Simulation summary

crystal, symmetry, method, density [g/cm³], energy above competing phases [meV/atom], cohesive energy [eV/atom], states at Fermi level [per eV per atom]
PdSi3As4, I-42m, DFT (r2SCAN), 4.78, 169, 3.74, 0.01